{"formula": "BaMgZn2In2", "sg": "P-3m1", "xc": "r2SCAN", "frequency of the uppermost In NQR line [MHz]": 33.4}
{"formula": "orthorhombic iron(III) niobate", "sg": "#33", "xc": "r2SCAN+U", "m*_h,b [m₀]": 1.3, "m_h* along c [m₀]": 1.6, "hole effective mass along a [m₀]": 5.4}